DFT results

* freestanding (011)-oriented HfO₂ thin film 8 cation layers thick, cut from the ferroelectric orthorhombic Pca2_1 phase, polar along c, 1×2 lateral cell, O²⁻ excess on the positive face and equal deficit on the negative face, each 1 per 74 Å²: r2SCAN+rVV10 (remark: not checked against measurements) average cation Bader charge in cation layer 7 (counted from the positive polar surface) 2.65 e, average cation Bader charge in cation layer 8 (counted from the positive polar surface) 2.59 e